Relaxed structures from a DFT study of Rh(EtCp)(cod) adsorbed on Rh(111) precovered with 10.2 H per nm²

They can include metastable forms and reference structures, such as a clean host or a free molecule. Learned potentials proposed many of the starting structures, and made any amorphous part.

A slab (C15H37Rh101), relaxed in rev-vdW-DF2 with the first 50 atoms held:
153
Lattice="13.4753 0 0 -6.7377 11.67 0 0 0 27.5" pbc="T T F"
Rh 0 1.556 6
Rh 2.695 1.556 6
Rh 5.39 1.556 6
Rh 8.085 1.556 6
Rh 10.78 1.556 6
Rh -1.347 3.89 6
Rh 1.348 3.89 6
Rh 4.043 3.89 6
Rh 6.738 3.89 6
Rh 9.433 3.89 6
Rh -2.695 6.224 6
Rh 0 6.224 6
Rh 2.695 6.224 6
Rh 5.39 6.224 6
Rh 8.085 6.224 6
Rh -4.043 8.558 6
Rh -1.347 8.558 6
Rh 1.348 8.558 6
Rh 4.043 8.558 6
Rh 6.738 8.558 6
Rh -5.39 10.892 6
Rh -2.695 10.892 6
Rh 0 10.892 6
Rh 2.695 10.892 6
Rh 5.39 10.892 6
Rh 1.348 0.778 8.2
Rh 4.043 0.778 8.2
Rh 6.738 0.778 8.2
Rh 9.433 0.778 8.2
Rh 12.128 0.778 8.2
Rh 0 3.112 8.2
Rh 2.695 3.112 8.2
Rh 5.39 3.112 8.2
Rh 8.085 3.112 8.2
Rh 10.78 3.112 8.2
Rh -1.347 5.446 8.2
Rh 1.348 5.446 8.2
Rh 4.043 5.446 8.2
Rh 6.738 5.446 8.2
Rh 9.433 5.446 8.2
Rh -2.695 7.78 8.2
Rh 0 7.78 8.2
Rh 2.695 7.78 8.2
Rh 5.39 7.78 8.2
Rh 8.085 7.78 8.2
Rh -4.043 10.114 8.2
Rh -1.347 10.114 8.2
Rh 1.348 10.114 8.2
Rh 4.043 10.114 8.2
Rh 6.738 10.114 8.2
Rh 5.396 0.006 10.369
Rh 10.781 0 10.372
Rh 13.468 0.001 10.366
Rh 1.339 2.338 10.361
Rh 4.047 2.332 10.376
Rh 6.734 2.335 10.354
Rh 9.429 2.33 10.371
Rh 12.125 2.336 10.368
Rh -2.693 4.668 10.365
Rh 0 4.669 10.368
Rh 2.691 4.672 10.371
Rh 5.385 4.672 10.361
Rh 8.087 4.669 10.362
Rh -1.347 7.001 10.364
Rh 1.347 7.001 10.372
Rh 4.04 7.003 10.377
Rh 6.733 7.003 10.366
Rh 9.431 7.002 10.363
Rh -2.693 9.335 10.359
Rh 0.001 9.342 10.379
Rh 2.696 9.333 10.365
Rh 5.386 9.336 10.376
Rh 8.082 9.335 10.362
Rh -4.042 11.667 10.353
Rh 1.346 11.662 10.367
Rh 2.685 1.534 12.524
Rh 8.058 1.582 12.528
Rh 6.736 3.864 12.528
Rh -2.69 10.91 12.529
Rh 0.018 1.546 12.571
Rh 5.373 1.576 12.597
Rh 10.769 1.571 12.61
Rh -1.36 3.924 12.578
Rh 1.33 3.885 12.608
Rh 4.06 3.874 12.568
Rh 9.409 3.893 12.575
Rh -2.687 6.219 12.571
Rh -0.036 6.217 12.577
Rh 2.681 6.225 12.609
Rh 5.395 6.215 12.606
Rh 8.081 6.245 12.574
Rh -4.067 8.55 12.573
Rh 6.762 8.545 12.568
Rh -1.356 8.576 12.562
Rh 1.332 8.592 12.573
Rh 4.027 8.569 12.606
Rh -5.387 10.918 12.565
Rh -0.035 10.898 12.598
Rh 2.656 10.885 12.563
Rh 5.394 10.901 12.608
H 9.431 0.767 13.529
H 2.715 3.086 13.534
H -2.703 7.791 13.55
H -4.054 10.121 13.527
H 12.144 0.781 13.573
H 0 3.11 13.568
H 10.745 3.133 13.571
H 1.315 5.442 13.574
H 4.041 5.425 13.566
H 6.744 5.423 13.552
H 9.425 5.452 13.554
H -0.024 7.817 13.555
H 2.677 7.803 13.572
H 5.405 7.779 13.559
H 4.011 10.121 13.566
H 6.759 10.12 13.556
H 2.485 0.717 14.831
H 7.698 1.446 14.835
C -0.184 11.136 14.841
C 6.743 0.915 14.905
H 0.623 10.411 14.996
C 5.458 1.544 15.094
H 5.304 2.613 15.234
C -1.555 10.923 15.305
C 4.508 0.513 15.424
H -2.02 9.948 15.449
C 3.072 0.722 15.781
H 3.038 2.898 15.913
H -4.031 11.515 16.34
C 2.781 2.022 16.527
H 1.709 2.093 16.762
Rh 6.191 0.29 16.988
H 8.752 1.063 17.186
H 3.352 2.081 17.466
H 7.09 2.658 17.878
C 8.044 0.741 17.959
H -0.973 9.56 18.053
H 2.309 10.545 18.084
C 7.082 1.685 18.382
H -2.706 11.195 18.382
C -0.674 10.503 18.524
C -1.696 11.474 18.707
C 1.756 11.21 18.764
C 0.58 10.428 19.386
H 4.274 1.617 19.511
H 0.871 9.375 19.506
H 2.478 11.517 19.546
C 5.082 0.907 19.743
C 6.426 1.661 19.755
H 6.261 2.695 20.091
H 0.356 10.799 20.397
H 7.118 1.211 20.483
H 4.852 0.502 20.748

A slab (C15H37Rh101), relaxed in rev-vdW-DF2 with the first 50 atoms held:
153
Lattice="13.4753 0 0 -6.7377 11.67 0 0 0 27.5" pbc="T T F"
Rh 0 1.556 6
Rh 2.695 1.556 6
Rh 5.39 1.556 6
Rh 8.085 1.556 6
Rh 10.78 1.556 6
Rh -1.347 3.89 6
Rh 1.348 3.89 6
Rh 4.043 3.89 6
Rh 6.738 3.89 6
Rh 9.433 3.89 6
Rh -2.695 6.224 6
Rh 0 6.224 6
Rh 2.695 6.224 6
Rh 5.39 6.224 6
Rh 8.085 6.224 6
Rh -4.043 8.558 6
Rh -1.347 8.558 6
Rh 1.348 8.558 6
Rh 4.043 8.558 6
Rh 6.738 8.558 6
Rh -5.39 10.892 6
Rh -2.695 10.892 6
Rh 0 10.892 6
Rh 2.695 10.892 6
Rh 5.39 10.892 6
Rh 1.348 0.778 8.2
Rh 4.043 0.778 8.2
Rh 6.738 0.778 8.2
Rh 9.433 0.778 8.2
Rh 12.128 0.778 8.2
Rh 0 3.112 8.2
Rh 2.695 3.112 8.2
Rh 5.39 3.112 8.2
Rh 8.085 3.112 8.2
Rh 10.78 3.112 8.2
Rh -1.347 5.446 8.2
Rh 1.348 5.446 8.2
Rh 4.043 5.446 8.2
Rh 6.738 5.446 8.2
Rh 9.433 5.446 8.2
Rh -2.695 7.78 8.2
Rh 0 7.78 8.2
Rh 2.695 7.78 8.2
Rh 5.39 7.78 8.2
Rh 8.085 7.78 8.2
Rh -4.043 10.114 8.2
Rh -1.347 10.114 8.2
Rh 1.348 10.114 8.2
Rh 4.043 10.114 8.2
Rh 6.738 10.114 8.2
Rh 2.7 0.004 10.354
Rh 5.394 0.002 10.375
Rh 8.083 0.001 10.378
Rh 10.772 0.002 10.373
Rh 13.468 0.005 10.35
Rh 1.345 2.338 10.365
Rh 4.046 2.333 10.369
Rh 6.737 2.328 10.375
Rh 9.429 2.329 10.371
Rh 12.122 2.336 10.373
Rh -0.002 4.669 10.376
Rh 2.691 4.667 10.364
Rh 5.392 4.666 10.356
Rh 8.085 4.67 10.376
Rh 10.78 4.662 10.36
Rh -4.041 6.997 10.354
Rh -1.343 7.004 10.361
Rh 1.343 7.005 10.373
Rh 4.041 7.003 10.354
Rh 6.747 7.008 10.372
Rh -5.391 9.338 10.354
Rh -2.702 9.332 10.374
Rh 0 9.341 10.371
Rh 2.686 9.34 10.371
Rh 5.393 9.334 10.376
Rh -2.72 6.239 12.52
Rh 5.382 6.227 12.512
Rh -4.06 8.556 12.547
Rh -5.398 10.901 12.497
Rh 0.02 1.528 12.568
Rh 2.663 1.529 12.572
Rh 5.372 1.562 12.612
Rh 8.077 1.565 12.612
Rh 10.777 1.558 12.611
Rh -1.366 3.897 12.608
Rh 1.353 3.885 12.592
Rh 4.049 3.93 12.573
Rh 6.723 3.934 12.566
Rh 9.42 3.923 12.565
Rh -0.019 6.235 12.609
Rh 2.727 6.217 12.565
Rh 8.077 6.226 12.583
Rh 4.069 8.534 12.553
Rh -1.391 8.551 12.573
Rh 1.336 8.56 12.608
Rh 6.729 8.571 12.597
Rh -2.746 10.877 12.571
Rh -0.015 10.892 12.611
Rh 2.694 10.891 12.609
Rh 5.425 10.879 12.565
H 2.69 3.114 13.546
H 2.697 7.762 13.54
H 4.086 10.089 13.537
H 3.994 0.755 13.566
H 6.717 0.789 13.584
H 9.431 0.78 13.587
H 12.159 0.752 13.563
H 0.008 3.095 13.551
H 10.759 3.136 13.575
H 5.383 3.162 13.565
H 8.071 3.174 13.558
H 1.367 5.446 13.551
H -1.382 5.463 13.567
H -0.034 7.784 13.576
H -1.414 10.093 13.562
H 1.345 10.111 13.587
H -3.985 8.485 14.633
C 8.5 7.978 14.695
C 8.284 6.531 14.8
H 9.093 5.805 14.929
C 7.23 8.644 14.955
H 4.25 7.763 15.079
H 7.117 9.721 15.079
C 6.973 6.385 15.419
C 6.319 7.656 15.475
H 6.506 5.432 15.669
H 4.872 10.076 15.798
C 4.923 7.902 15.949
C 4.691 9.288 16.545
H 4.644 7.107 16.662
H -2.742 8.294 16.753
Rh 8.154 7.559 16.887
H 3.649 9.392 16.88
H 5.355 9.471 17.404
H -4.31 9.979 17.447
C -3.371 8.063 17.622
H -2.385 6.195 17.818
C -4.276 9.061 18.044
H 7.818 5.279 18.21
C -2.857 6.933 18.486
H 6.143 6.972 18.55
C 8.172 6.256 18.558
C 7.183 7.261 18.745
H -2.053 7.294 19.157
C 9.504 6.24 19.295
H 6.517 9.157 19.436
H 9.795 5.197 19.49
C -4.792 9.181 19.469
C 7.336 8.457 19.66
H -4.913 10.246 19.718
H -4.037 8.79 20.167
H 9.385 6.712 20.282
H 7.2 8.156 20.717

A slab (C15H37Rh101), relaxed in rev-vdW-DF2 with the first 50 atoms held:
153
Lattice="13.4753 0 0 -6.7377 11.67 0 0 0 27.5" pbc="T T F"
Rh 0 1.556 6
Rh 2.695 1.556 6
Rh 5.39 1.556 6
Rh 8.085 1.556 6
Rh 10.78 1.556 6
Rh -1.347 3.89 6
Rh 1.348 3.89 6
Rh 4.043 3.89 6
Rh 6.738 3.89 6
Rh 9.433 3.89 6
Rh -2.695 6.224 6
Rh 0 6.224 6
Rh 2.695 6.224 6
Rh 5.39 6.224 6
Rh 8.085 6.224 6
Rh -4.043 8.558 6
Rh -1.347 8.558 6
Rh 1.348 8.558 6
Rh 4.043 8.558 6
Rh 6.738 8.558 6
Rh -5.39 10.892 6
Rh -2.695 10.892 6
Rh 0 10.892 6
Rh 2.695 10.892 6
Rh 5.39 10.892 6
Rh 1.348 0.778 8.2
Rh 4.043 0.778 8.2
Rh 6.738 0.778 8.2
Rh 9.433 0.778 8.2
Rh 12.128 0.778 8.2
Rh 0 3.112 8.2
Rh 2.695 3.112 8.2
Rh 5.39 3.112 8.2
Rh 8.085 3.112 8.2
Rh 10.78 3.112 8.2
Rh -1.347 5.446 8.2
Rh 1.348 5.446 8.2
Rh 4.043 5.446 8.2
Rh 6.738 5.446 8.2
Rh 9.433 5.446 8.2
Rh -2.695 7.78 8.2
Rh 0 7.78 8.2
Rh 2.695 7.78 8.2
Rh 5.39 7.78 8.2
Rh 8.085 7.78 8.2
Rh -4.043 10.114 8.2
Rh -1.347 10.114 8.2
Rh 1.348 10.114 8.2
Rh 4.043 10.114 8.2
Rh 6.738 10.114 8.2
Rh 0.001 -0.001 10.368
Rh 2.693 0 10.373
Rh 5.387 0 10.364
Rh -1.348 2.334 10.366
Rh 1.348 2.334 10.364
Rh 4.041 2.342 10.373
Rh 6.737 2.331 10.355
Rh 9.434 2.333 10.36
Rh -2.694 4.671 10.361
Rh 0.001 4.672 10.364
Rh 2.699 4.667 10.364
Rh 5.389 4.67 10.364
Rh 8.085 4.67 10.359
Rh -1.35 7.004 10.366
Rh 1.345 7.006 10.367
Rh 4.045 7 10.366
Rh 6.728 6.999 10.379
Rh 9.428 7.006 10.371
Rh -5.391 9.336 10.375
Rh -2.699 9.336 10.368
Rh -0.001 9.336 10.367
Rh 2.692 9.335 10.373
Rh 5.39 9.335 10.366
Rh 1.348 11.665 10.368
Rh 4.04 11.668 10.368
Rh 6.736 3.887 12.512
Rh 2.695 6.223 12.538
Rh -0.024 1.556 12.571
Rh 2.692 1.599 12.574
Rh 5.385 1.58 12.561
Rh 8.072 1.595 12.566
Rh 10.791 1.553 12.565
Rh -1.356 3.914 12.576
Rh 1.36 3.889 12.566
Rh 4.047 3.903 12.593
Rh 9.404 3.888 12.57
Rh -2.679 6.206 12.576
Rh -0.041 6.21 12.577
Rh 5.379 6.208 12.617
Rh 8.049 6.207 12.567
Rh 4.06 8.54 12.566
Rh 6.701 8.538 12.572
Rh -4.045 8.565 12.607
Rh -1.358 8.576 12.574
Rh 1.327 8.569 12.607
Rh -5.404 10.906 12.612
Rh -2.679 10.886 12.573
Rh -0.033 10.887 12.575
Rh 2.694 10.906 12.612
Rh 5.382 10.912 12.57
H 4.043 0.808 13.543
H 6.726 0.809 13.543
H -0.002 3.119 13.548
H 10.778 3.116 13.545
H 1.349 5.428 13.543
H 9.412 5.429 13.548
H 2.713 7.77 13.545
H 8.046 7.769 13.549
H 1.325 0.806 13.562
H 9.435 0.806 13.559
H -2.694 7.777 13.562
H -0.024 7.782 13.565
H -4.031 10.116 13.572
H 1.315 10.118 13.573
H 4.053 10.115 13.558
H 6.712 10.123 13.558
C 4.373 4.437 14.792
C 5.071 5.736 14.792
H 3.288 4.348 14.917
H 8.489 3.265 14.985
H 4.534 6.673 14.976
C 5.316 3.443 15.287
H 5.099 2.38 15.376
C 6.392 5.474 15.365
C 6.592 4.059 15.516
H 7.169 6.228 15.492
H 7.2 1.319 15.918
C 7.876 3.392 15.905
H 8.451 4.084 16.544
C 7.71 2.035 16.582
H 8.693 1.608 16.829
Rh 5.109 4.821 17.039
H 7.125 2.121 17.51
H 2.691 3.737 17.473
H 5.175 7.359 17.892
H 4.586 2.437 18.152
C 3.392 4.216 18.17
H 7.179 6.061 18.194
H 2.129 5.92 18.254
C 5.077 6.43 18.465
C 4.508 3.446 18.572
C 6.253 5.653 18.618
C 2.814 5.388 18.933
H 7.351 4.022 19.415
C 3.896 6.369 19.422
H 3.458 7.374 19.52
C 6.468 4.615 19.699
H 2.191 5.035 19.779
C 5.263 3.668 19.875
H 5.62 2.699 20.254
H 4.248 6.093 20.427
H 4.572 4.057 20.639
H 6.724 5.104 20.659

A slab (C15H37Rh101), relaxed in rev-vdW-DF2 with the first 50 atoms held:
153
Lattice="13.4753 0 0 -6.7377 11.67 0 0 0 27.5" pbc="T T F"
Rh 0 1.556 6
Rh 2.695 1.556 6
Rh 5.39 1.556 6
Rh 8.085 1.556 6
Rh 10.78 1.556 6
Rh -1.347 3.89 6
Rh 1.348 3.89 6
Rh 4.043 3.89 6
Rh 6.738 3.89 6
Rh 9.433 3.89 6
Rh -2.695 6.224 6
Rh 0 6.224 6
Rh 2.695 6.224 6
Rh 5.39 6.224 6
Rh 8.085 6.224 6
Rh -4.043 8.558 6
Rh -1.347 8.558 6
Rh 1.348 8.558 6
Rh 4.043 8.558 6
Rh 6.738 8.558 6
Rh -5.39 10.892 6
Rh -2.695 10.892 6
Rh 0 10.892 6
Rh 2.695 10.892 6
Rh 5.39 10.892 6
Rh 1.348 0.778 8.2
Rh 4.043 0.778 8.2
Rh 6.738 0.778 8.2
Rh 9.433 0.778 8.2
Rh 12.128 0.778 8.2
Rh 0 3.112 8.2
Rh 2.695 3.112 8.2
Rh 5.39 3.112 8.2
Rh 8.085 3.112 8.2
Rh 10.78 3.112 8.2
Rh -1.347 5.446 8.2
Rh 1.348 5.446 8.2
Rh 4.043 5.446 8.2
Rh 6.738 5.446 8.2
Rh 9.433 5.446 8.2
Rh -2.695 7.78 8.2
Rh 0 7.78 8.2
Rh 2.695 7.78 8.2
Rh 5.39 7.78 8.2
Rh 8.085 7.78 8.2
Rh -4.043 10.114 8.2
Rh -1.347 10.114 8.2
Rh 1.348 10.114 8.2
Rh 4.043 10.114 8.2
Rh 6.738 10.114 8.2
Rh 5.396 0.005 10.37
Rh -1.349 2.337 10.36
Rh 1.343 2.338 10.36
Rh 4.048 2.333 10.377
Rh 6.733 2.339 10.361
Rh 9.422 2.333 10.37
Rh -2.697 4.67 10.365
Rh 0 4.669 10.366
Rh 2.692 4.671 10.373
Rh 5.388 4.675 10.363
Rh 8.086 4.672 10.372
Rh -1.349 7 10.362
Rh 1.348 6.999 10.368
Rh 4.041 7.002 10.379
Rh 6.736 7.003 10.378
Rh 9.429 7.001 10.373
Rh -2.697 9.333 10.362
Rh -0.001 9.344 10.379
Rh 2.694 9.33 10.363
Rh 5.389 9.33 10.375
Rh 8.083 9.33 10.372
Rh -4.041 11.666 10.352
Rh 1.342 11.666 10.357
Rh 4.041 11.668 10.353
Rh 6.734 11.667 10.357
Rh -0.012 1.533 12.546
Rh 2.685 1.535 12.531
Rh 8.087 1.532 12.533
Rh 10.781 1.529 12.545
Rh -2.691 10.914 12.528
Rh 2.676 10.922 12.527
Rh 5.369 1.558 12.601
Rh -1.355 3.897 12.577
Rh 1.328 3.88 12.607
Rh 4.058 3.867 12.569
Rh 6.706 3.873 12.558
Rh 9.439 3.882 12.605
Rh -2.673 6.21 12.57
Rh -0.034 6.211 12.576
Rh 2.677 6.226 12.612
Rh 5.38 6.216 12.607
Rh 8.083 6.229 12.609
Rh -4.04 8.572 12.611
Rh -1.351 8.571 12.557
Rh 1.337 8.589 12.565
Rh 4.021 8.579 12.609
Rh 6.729 8.573 12.604
Rh -5.4 10.944 12.566
Rh -0.018 10.891 12.6
Rh 5.378 10.946 12.573
H 2.711 3.089 13.533
H 8.067 3.122 13.525
H -0.019 7.815 13.547
H -4.05 10.149 13.538
H -0.006 3.091 13.564
H 10.773 3.087 13.561
H 1.311 5.436 13.574
H 4.034 5.424 13.569
H 6.721 5.424 13.567
H 9.451 5.438 13.568
H -2.675 7.796 13.561
H 2.672 7.812 13.575
H 5.375 7.795 13.57
H 8.078 7.795 13.581
H 4.01 10.164 13.552
H 6.73 10.172 13.553
H 2.651 0.904 14.829
H 7.939 1.097 14.796
C 6.923 0.69 14.862
C -0.157 10.944 14.872
C 5.706 1.463 15.025
H 0.566 10.137 15.015
H 5.675 2.544 15.157
C 4.659 0.548 15.407
C -1.535 10.892 15.351
H -2.1 9.977 15.527
C 3.255 0.909 15.769
H 3.435 3.082 15.787
H 2.821 0.1 16.381
C 3.098 2.267 16.447
H 2.041 2.456 16.682
Rh 6.314 0.231 16.982
H 8.92 0.851 17.148
H 3.681 2.318 17.379
H 7.36 2.574 17.762
C 8.194 0.61 17.934
H -0.988 9.578 18.15
H 2.343 10.363 18.144
C 7.293 1.628 18.312
H -2.619 11.332 18.406
C -0.633 10.522 18.58
C -1.593 11.561 18.719
C 1.833 11.091 18.794
C 0.613 10.413 19.448
H 4.485 1.773 19.455
H 0.841 9.351 19.622
H 2.574 11.388 19.561
C 5.256 1.03 19.709
C 6.64 1.708 19.683
H 6.532 2.766 19.968
H 7.307 1.258 20.433
H 0.411 10.846 20.44
H 5.012 0.678 20.731

A slab (C15H37Rh101), relaxed in rev-vdW-DF2 with the first 50 atoms held:
153
Lattice="13.4753 0 0 -6.7377 11.67 0 0 0 27.5" pbc="T T F"
Rh 0 1.556 6
Rh 2.695 1.556 6
Rh 5.39 1.556 6
Rh 8.085 1.556 6
Rh 10.78 1.556 6
Rh -1.347 3.89 6
Rh 1.348 3.89 6
Rh 4.043 3.89 6
Rh 6.738 3.89 6
Rh 9.433 3.89 6
Rh -2.695 6.224 6
Rh 0 6.224 6
Rh 2.695 6.224 6
Rh 5.39 6.224 6
Rh 8.085 6.224 6
Rh -4.043 8.558 6
Rh -1.347 8.558 6
Rh 1.348 8.558 6
Rh 4.043 8.558 6
Rh 6.738 8.558 6
Rh -5.39 10.892 6
Rh -2.695 10.892 6
Rh 0 10.892 6
Rh 2.695 10.892 6
Rh 5.39 10.892 6
Rh 1.348 0.778 8.2
Rh 4.043 0.778 8.2
Rh 6.738 0.778 8.2
Rh 9.433 0.778 8.2
Rh 12.128 0.778 8.2
Rh 0 3.112 8.2
Rh 2.695 3.112 8.2
Rh 5.39 3.112 8.2
Rh 8.085 3.112 8.2
Rh 10.78 3.112 8.2
Rh -1.347 5.446 8.2
Rh 1.348 5.446 8.2
Rh 4.043 5.446 8.2
Rh 6.738 5.446 8.2
Rh 9.433 5.446 8.2
Rh -2.695 7.78 8.2
Rh 0 7.78 8.2
Rh 2.695 7.78 8.2
Rh 5.39 7.78 8.2
Rh 8.085 7.78 8.2
Rh -4.043 10.114 8.2
Rh -1.347 10.114 8.2
Rh 1.348 10.114 8.2
Rh 4.043 10.114 8.2
Rh 6.738 10.114 8.2
Rh 12.123 2.333 10.35
Rh 8.086 -0.001 10.368
Rh 10.779 -0.001 10.37
Rh 1.348 2.333 10.363
Rh 4.044 2.337 10.357
Rh 6.738 2.334 10.357
Rh 9.433 2.333 10.366
Rh 0 4.667 10.364
Rh 2.694 4.667 10.37
Rh 5.388 4.67 10.357
Rh 8.086 4.669 10.362
Rh 10.776 4.668 10.366
Rh -4.042 7.004 10.371
Rh -1.351 7.001 10.368
Rh 1.347 7 10.358
Rh 4.042 7.003 10.366
Rh 6.739 7.004 10.364
Rh -5.393 9.34 10.372
Rh -2.697 9.338 10.36
Rh -0.001 9.336 10.364
Rh 2.696 9.337 10.366
Rh 5.389 9.34 10.363
Rh -6.733 11.663 10.386
Rh -4.053 11.664 10.39
Rh -1.35 11.668 10.365
Rh 5.415 1.572 12.545
Rh -1.353 3.863 12.543
Rh 6.704 3.894 12.547
Rh 1.343 8.531 12.544
Rh -0.024 1.597 12.555
Rh 2.703 1.577 12.572
Rh 8.05 1.554 12.569
Rh 10.779 1.598 12.574
Rh 1.315 3.89 12.581
Rh 4.071 3.885 12.575
Rh 9.437 3.883 12.576
Rh -2.692 6.211 12.607
Rh 0.008 6.248 12.571
Rh 5.401 6.202 12.566
Rh 8.052 6.199 12.577
Rh 2.683 6.265 12.579
Rh -4.043 8.583 12.557
Rh -1.33 8.553 12.566
Rh 4.02 8.552 12.576
Rh 6.73 8.571 12.557
Rh -2.703 10.89 12.575
Rh -0.007 10.909 12.581
Rh 2.681 10.889 12.608
Rh 5.399 10.882 12.571
Rh -5.403 10.855 12.692
H 4.05 0.798 13.539
H 9.409 0.8 13.548
H 12.133 0.794 13.549
H 1.348 0.871 13.477
H 2.683 3.121 13.547
H 8.057 3.109 13.544
H -1.343 5.436 13.55
H -2.65 7.769 13.542
H 5.384 7.769 13.54
H 8.048 7.759 13.526
H 4.066 5.449 13.552
H 9.416 5.431 13.567
H 1.337 5.473 13.562
H -1.333 10.101 13.555
H 1.333 10.116 13.559
H 4.05 10.102 13.566
H 7.059 9.914 14.918
H -3.91 8.889 15.146
C -5.502 10.503 15.056
C -4.212 9.91 15.376
C 1.257 0.127 15.729
H 0.429 0.836 15.741
H 3.134 2.419 15.77
C -3.373 10.91 15.949
C 2.592 0.419 16.157
H -2.318 10.787 16.184
H 5.23 1.38 16.639
C 3.081 1.746 16.648
C 4.442 1.703 17.337
H 2.319 2.19 17.311
H 8.582 7.689 17.326
Rh -5.112 10.36 17.347
H 4.719 2.7 17.706
H 6.247 7.771 17.791
H 5.911 11.156 18.039
C 8.254 8.373 18.119
H 4.436 1.009 18.192
H -3.176 8.888 18.502
C 6.861 8.098 18.644
C 6.672 10.63 18.626
C -4.208 9.066 18.822
H 0.999 0.811 18.862
C -5.72 11.411 19.101
H 5.114 9.26 19.189
C 6.208 9.338 19.285
H 6.875 7.249 19.355
H 2.783 0.037 20.242
C -4.373 9.581 20.244
C -4.838 11.05 20.277
H 6.415 9.377 20.366
H -5.08 8.938 20.789
H -3.412 9.494 20.773
H -5.351 11.276 21.232
